DFT results

compound, symmetry, case, method, shortest Cl-Si distance [Å], shortest Cl-Rh distance [Å], distance of Cl from the nearest ideal Rh site (a vacated one) [Å]
RhSi, Pnma, "one Cl atom captured by the Rh monovacancy, Cl next to 4 Si and 1 Rh", r²SCAN, 2.24, 2.34, 0.76